baddeleyite-type HfO<sub>2</sub>, Zr<sub>Hf</sub>-W<sub>Hf</sub> associate, charge 0, spin 1, about C1 symmetry, nucleus: O with 1 W at 2.13 Å and 3 Hf at 2.14 to 2.25 Å, 2.13 Å from the atom with the most spin
functional: r2SCAN on HSE06 geometries
¹⁷O quadrupole coupling constant: -2.00 MHz
net unpaired spin inside the atomic Voronoi polyhedron: 0.059 electrons

alpha-Al<sub>2</sub>O<sub>3</sub> (R-3c, no. 167), Rh<sub>Al</sub> defect, charge -2, spin 1, about C3 symmetry, nucleus: O with 4 Al at 1.80 to 2.08 Å, 4.25 Å from the atom with the most spin, mean of 3 alike
functional: DD-PBE0 on HSE06 geometries
remark: the sign means little, as η is near 1
¹⁷O quadrupole coupling constant: -2.25 MHz

HfZrO<sub>4</sub> (Pc, no. 7), N<sub>O</sub>-Al<sub>Hf</sub> associate, polar orthorhombic phase, Hf and Zr in alternate (001) planes, charge -1, spin 1/2, on the O site with 2 Hf and 1 Zr at a mean 2.11 Å, about C1 symmetry, nucleus: O with 2 Zr at 2.04 to 2.14 Å and 1 Hf at 2.13 Å, 2.89 Å from the atom with the most spin
functional: r2SCAN on HSE06 geometries
remark: this charge is never the stable one
¹⁷O quadrupole coupling constant: 1.65 MHz
net unpaired spin inside the atomic Voronoi polyhedron: 0.019 electrons

monoclinic ZrO<sub>2</sub> (P2<sub>1</sub>/c, no. 14), Ni<sub>Zr</sub> defect, charge -2, spin 1, about C1 symmetry, nucleus: O with 2 Zr at 2.01 to 2.09 Å and 1 Ni at 2.11 Å, 2.11 Å from the atom with the most spin
functional: r2SCAN on HSE06 geometries
¹⁷O quadrupole coupling constant: -1.85 MHz
net unpaired spin inside the atomic Voronoi polyhedron: 0.042 electrons

cassiterite (SnO<sub>2</sub>), Pd<sub>Sn</sub> defect, charge +1, spin 1/2, about C2v symmetry, nucleus: O with 1 Pd at 1.95 Å and 2 Sn at 2.10 Å, 3.9 Å from the atom with the most spin
functional: HSE06
remark: the sign means little, as η is near 1
¹⁷O quadrupole coupling constant: 8.14 MHz
EFG asymmetry parameter η: 0.96

α-quartz SiO<sub>2</sub> (P3<sub>2</sub>21, no. 154), Cu<sub>i</sub>-Sn<sub>Si</sub> associate, charge +2, spin 1/2, about C1 symmetry, nucleus: O with 2 Si at 1.62 to 1.65 Å, 2.58 Å from the atom with the most spin
functional: r2SCAN on HSE06 geometries
¹⁷O quadrupole coupling constant: -4.61 MHz
net unpaired spin inside the atomic Voronoi polyhedron: 0.015 electrons

alpha-quartz GeO<sub>2</sub> (P3<sub>1</sub>21, no. 152), P<sub>Ge</sub>-Al<sub>Ge</sub> associate, charge +1, spin 1/2, about C1 symmetry, nucleus: O with 1 Al at 1.69 Å and 1 Ge at 1.72 Å, 2.73 Å from the atom with the most spin
functional: r2SCAN on HSE06 geometries
remark: HSE06, which gave the structure, may spread the hole too far
¹⁷O quadrupole coupling constant: -5.29 MHz
net unpaired spin inside the atomic Voronoi polyhedron: 0.098 electrons

β-Ga<sub>2</sub>O<sub>3</sub>, V<sub>O</sub>-Be<sub>Ga</sub> associate, charge 0, spin 1/2, on the Ga site with 4 O at a mean 1.84 Å and the O site with 3 Ga at a mean 1.91 Å, about Cs symmetry, nucleus: O with 4 Ga at 1.88 to 2.07 Å, 2.06 Å from the atom with the most spin
functional: r2SCAN on HSE06 geometries
remark: this charge is never the stable one
¹⁷O quadrupole coupling constant: -2.52 MHz
net unpaired spin inside the atomic Voronoi polyhedron: 0.075 electrons

zircon (ZrSiO<sub>4</sub>), H<sub>i</sub>-H<sub>i</sub> associate, charge -1, spin 1/2, about C1 symmetry, nucleus: O with 1 Si at 1.61 Å and 2 Zr at 2.22 to 2.23 Å, 2.23 Å from the atom with the most spin
functional: PBEsol on HSE06 geometries
remark: this charge is never the stable one; the sign means little, as η is near 1
¹⁷O quadrupole coupling constant: -2.43 MHz

zircon-type HfSiO<sub>4</sub>, V<sub>Si</sub> defect, charge +2, spin 2, about Cs symmetry, nucleus: O with 1 O at 1.32 Å and 1 Hf at 2.27 Å, 6.44 Å from the atom with the most spin
functional: HSE06
remark: a lower, rearranged state exists; the state is in doubt; the sign means little, as η is near 1
¹⁷O quadrupole coupling constant: 14.4 MHz
EFG asymmetry parameter η: 0.97

C-type Y<sub>2</sub>O<sub>3</sub>, V<sub>O</sub>-N<sub>O</sub> associate, charge +2, spin 1/2, about C1 symmetry, nucleus: O with 4 Y at 2.24 to 2.34 Å, 2.89 Å from the atom with the most spin
functional: r2SCAN on HSE06 geometries
¹⁷O quadrupole coupling constant: 0.94 MHz
net unpaired spin inside the atomic Voronoi polyhedron: 0.040 electrons

MgO (Fm-3m), Ga on Mg's site next to Sc on Mg's site, charge -1, spin 1/2, about C2v symmetry, nucleus: O with 4 Mg at 1.89 to 2.14 Å and 1 Sc at 2.15 Å, 2.15 Å from the atom with the most spin, mean of 2 alike
functional: r2SCAN on HSE06 geometries
¹⁷O quadrupole coupling constant: 1.90 MHz
net unpaired spin inside the atomic Voronoi polyhedron: 0.033 electrons